- KLaZr₂O₆ (P4/mmm, #123): r2SCAN theoretical VBM–CBM gap 3.6 eV